| formula | space group | functional | remark | alloy formation enthalpy from the Cm parent compounds GaB5As6 and GaB5Sb6 [meV atom⁻¹] |
|---|---|---|---|---|
| GaB5Sb5As | Cm | r²SCAN | - | 21.76 |
| GaB5Sb2As4 | Cm, monoclinic | GGA-PBEsol | doubtful: it includes the strain energy of another functional's geometry | 40.95 |